r2SCAN+rVV10 run on C₁₀H₁₈ (space group P2₁/c, monoclinic) finished: average electron effective mass = 2.30 m₀
r²SCAN run on LaPt₂Au₃ (space group P6/mmm, hexagonal) finished: Au–Au nearest-neighbor distance = 2.75 Å, minimum platinum–gold bond distance d_min = 2.79 Å, minimum lanthanum–platinum bond distance d_min = 3.18 Å
r2SCAN+rVV10 run on Ca₄GaN (space group Cmcm, orthorhombic) finished: magnitude of the N quadrupole coupling constant = 0.395 MHz, highest N NQR frequency = 0.349 MHz
r2SCAN+rVV10 run on Y5SiSe5 (space group C2/m) finished: width of the hyperbolic region = 0.18 eV, interband ε2 averaged over 800–2500 nm = 1.9
r²SCAN run on Ta₃Nb₃Pt₂ (space group R32, rhombohedral) finished: minimum tantalum–niobium bond distance d_min = 2.58 Å, minimum tantalum–platinum bond distance d_min = 2.85 Å
r2SCAN+rVV10 run on C9H14ClNO6 (space group C2/c) finished: average Bader volume per C atom = 8.3 Å3, average Bader volume per H atom = 3.8 Å3, average Bader volume per O atom = 17.5 Å3, average Bader volume per N atom = 12.4 Å3, average Bader volume per Cl atom = 31.1 Å3
r²SCAN run on HfTi5 (space group Immm) finished: incompressibility = 104 GPa
r²SCAN run on SrIn₂Sn₃ (space group C2/c, monoclinic) finished: Sr 4d projected DOS at the Fermi level (states/eV per Sr atom) = 0.34, In 5s projected DOS at the Fermi level (states/eV per In atom) = 0.097, In 5p projected DOS at the Fermi level (states/eV per In atom) = 0.30, Sn 5s projected DOS at the Fermi level (states/eV per Sn atom) = 0.079, Sn 5p projected DOS at the Fermi level (states/eV per Sn atom) = 0.46
HSE run on Na5BrCl4 (space group R-3m) finished: calculated smallest valence-to-conduction band separation at the same k-point = 5.53 eV, calculated SOC-corrected band gap = 5.34 eV, calculated direct band gap with SOC = 5.34 eV
r²SCAN run on PdPt₃Cu₂ (space group Fddd, orthorhombic) finished: calculated E_gap = 0.00 eV
r²SCAN run on Na₃NbO₄ (trisodium niobate) (space group P2/c, monoclinic) finished: average Bader volume per Na atom = 7.9 Å3, average Bader volume per Nb atom = 9.3 Å3, average Bader volume per O atom = 15.8 Å3
r²SCAN run on SrMg₂Ga₄ (space group Immm, orthorhombic) finished: G = 26.3 GPa, Young's modulus of elasticity = 67.3 GPa, ν = 0.28, density = 4.40 g/cm³, bulk modulus B = 49.3 GPa, Ranganathan–Ostoja-Starzewski anisotropy index = 1.9